YNi9In2 (P4/mbm): theory against experiment

Lattice constant a. Calculations give 8.22 Å with PBE. In the lab it is 8.216 Å (superstructure to Ce(Mn0.55Ni0.45)11 type) and 8.222 Å (YNi9In2 type).

Lattice constant c. Calculations give 4.836 Å with PBE. Experiment gives 4.827 Å (superstructure to Ce(Mn0.55Ni0.45)11 type).